Computed values

r2SCAN+U gives RbKUBr6 (P-31c) a n(Rb 4p) per atom summed over filled states of 6.0, a rubidium 4p band centre (filled states only, valence band top at zero) of -9.78 eV, a n(K 3p) per atom summed over filled states of 6.0, a potassium 3p band centre (filled states only, valence band top at zero) of -12.42 eV, a n(U 6d) per atom summed over filled states of 2.2 and a n(U 5f) per atom summed over filled states of 2.8.
r2SCAN+rVV10 shifted to the HSE06 gap predicts that CaRuF6 (C2/m) has a principal refractive index at 589 nm (5° from b) of 1.61, a refractive index (589 nm, 26° from c) of 1.67 and a principal refractive index at 589 nm (37° from a) of 1.69.
r2SCAN meta-GGA predicts that Sc8Ga2Bi (C2/m) has a largest sphere-integrated spin magnetic moment of 0.30 Bohr magnetons.
r2SCAN meta-GGA gives Sc8Ni2Rh (C2/m) a n(Sc 3d) per atom summed over filled states of 1.9, a centroid of the occupied Sc 3d PDOS (E_F = 0) of -1.37 eV, a n(Ni 3d) per atom summed over filled states of 8.8, a centroid of the occupied Ni 3d PDOS (E_F = 0) of -2.06 eV, a n(Rh 4d) per atom summed over filled states of 8.4 and a centroid of the occupied Rh 4d PDOS (E_F = 0) of -2.90 eV.
r2SCAN meta-GGA predicts that CaRuAsF (P4/nmm) has a wavelength of the reflectance dip of 420 nm and a reflectivity at the dip of 30 %.
HSE06 hybrid DFT gives Tb2NpN4 (Pbam) (remark: 4f levels left out) a computed min. direct gap of 2.63 eV.
r2SCAN meta-GGA predicts that La2Zn3In (Fmmm) has a n(In 5s) per atom summed over filled states of 1.3, a centroid of the occupied In 5s PDOS (E_F = 0) of -5.50 eV, a n(In 5p) per atom summed over filled states of 2.8 and a centroid of the occupied In 5p PDOS (E_F = 0) of -1.56 eV.
r2SCAN meta-GGA gives C14 Laves phase KAg2 a mean Bader atomic volume of potassium of 19.9 Å3 and a mean Bader atomic volume of silver of 26.2 Å3.
r2SCAN+rVV10 predicts that NaTi3Bi5 (P6/mmm) has a DOS at the Fermi level of 0.46 per eV per atom.
r2SCAN+rVV10 gives La4BBr5 (C2/m) a real part of the dielectric constant at a wavelength of 633 nm of 3.5 and an imaginary permittivity ε″ at 633 nm of 3.1.
r2SCAN meta-GGA predicts that Ni12Cu2Si7 (P-6) has an average Bader charge of Ni of -0.27 e, an average Bader charge of Cu of 0.14 e and an average Bader charge of Si of 0.42 e.
r2SCAN meta-GGA predicts that Y3ScAs4 (Cmmm) has a second-order elastic constant C11 of 156 GPa, a second-order elastic constant C12 of 29.5 GPa, a second-order elastic constant C13 of 64.2 GPa, a second-order elastic constant C22 of 192 GPa, a second-order elastic constant C23 of 29.5 GPa and a second-order elastic constant C33 of 156 GPa.
r2SCAN meta-GGA gives Hf4Ti2Ga3C3 (C2/c) a computed band gap of 0.00 eV.
r2SCAN meta-GGA predicts that ScHfRuZn (P4mm) has an electric field gradient V_zz at Zn of 1.38 ×10²¹ V/m², an EFG asymmetry parameter η at the Zn site of 0.00, an absolute value of eQV_zz/h at the zinc nucleus of 4.07 MHz and a highest NQR transition frequency for Zn of 1.22 MHz.
r2SCAN meta-GGA predicts that La8MgZn2 (C2/m) has a NN La–Zn separation of 3.17 Å and a NN La–Mg separation of 3.30 Å.
r2SCAN+rVV10 predicts that TlCaInSe3 (Cmcm) has an enthalpy of formation of -1.15 eV per atom.
r2SCAN+rVV10 predicts that ordered LiInSe1.5S0.5 (C2) has a m_e* (DOS) of 0.26 m₀, an effective conduction band density of states (300 K) of 3.4e+18 per cm³, an energy separation to the next conduction band of 1.24 eV, an effective mass of a hole (m*_h) of 0.81 m₀, a m_h* (DOS) of 1.2 m₀ and an effective density of states in the valence band at room temperature of 3.4e+19 per cm³.
r2SCAN meta-GGA gives La2Au6Zn (P-3m1) a Drude plasma energy ħΩ_p of 4.72 eV, a root-mean-square Fermi velocity of 6.75 ×10⁵ m/s, an electrical resistivity times electron MFP of 15.9 ×10⁻¹⁶ Ω m², a minimum plasma frequency of 4.65 eV, a largest principal value of ω_p of 4.76 eV and a resistivity–mean free path product along the best axis of 15.8 ×10⁻¹⁶ Ω m².
r2SCAN meta-GGA gives Ba3Pt4Ga4 (Cmcm) a mean Bader atomic volume of barium of 27.2 Å3, a mean Bader atomic volume of platinum of 29.8 Å3 and a mean Bader atomic volume of gallium of 15.5 Å3.
r2SCAN meta-GGA predicts that Hf4CoGa (I422) has a n(Hf 5d) per atom summed over filled states of 3.0, a centroid of the occupied Hf 5d PDOS (E_F = 0) of -1.58 eV, a n(Co 3d) per atom summed over filled states of 7.8, a centroid of the occupied Co 3d PDOS (E_F = 0) of -2.06 eV, a n(Ga 4s) per atom summed over filled states of 1.1 and a centroid of the occupied Ga 4s PDOS (E_F = 0) of -7.12 eV.
r2SCAN meta-GGA gives SrZn2SnGe (I4mm) a n(Ge 4s) per atom summed over filled states of 1.7, a centroid of the occupied Ge 4s PDOS (E_F = 0) of -9.05 eV, a n(Ge 4p) per atom summed over filled states of 3.8 and a centroid of the occupied Ge 4p PDOS (E_F = 0) of -3.23 eV.
r2SCAN+rVV10 shifted to the HSE06 gap predicts that CsNbCl6 (C2/c) has a direct-transition absorption onset at α = 1 × 10⁴ cm⁻¹ of 3.48 eV, a computed excess of the optical onset over the energy gap of 0.08 eV, a direct-transition absorption onset at α = 10 × 10⁴ cm⁻¹ of 3.56 eV, an optical absorption coefficient for vertical transitions at a wavelength of 589 nm of 0.00 per μm and an ideal solar cell efficiency η (thickness L = 0.5 μm, direct absorption) of 1.4 %.
r2SCAN meta-GGA predicts that Mg3IrZn8 (R3m) has a density of states at the Fermi level with spin-orbit coupling of 0.23 per eV per atom and a cohesive energy per atom with spin-orbit coupling (SOC) of 2.12 eV per atom.
r2SCAN+rVV10 gives EuAg2SnSe4 (I222) a n(Ag 4d) per atom summed over filled states of 9.8, a silver 4d band centre (filled states only, valence band top at zero) of -4.67 eV, a n(Eu 5d) per atom summed over filled states of 1.2, a n(Eu 4f) per atom summed over filled states of 7.0, a europium 4f band centre (filled states only, valence band top at zero) of -0.24 eV and a n(Sn 5s) per atom summed over filled states of 1.3.